Calculated properties

compound; symmetry; system; theory; result
NaCl-type strontium sulphide; -; +2% uniaxial strain along [001]; WC; "directionally averaged hole effective mass (harmonic mean) 0.498 m_e; strain energy E_s 3.898 meV/atom; σ_uniaxial (tensile > 0) 2.231 GPa"
RuTiTe; F-43m; +1.5% biaxial strain in the (111) plane; DFT-r2SCAN; conduction-band effective mass 0.66 m_e
Mg2CaSb2; P-3m1; -1.5% biaxial strain in the (0001) plane; DFT-PBEsol; lattice strain Δd/d_0 of the (0001) planes 1.006 %
ordered W0.25Mo0.75N; C2/m; -; DFT-PBE; min. optical phonon freq. at Γ (imag. as negative) 55.95 cm-1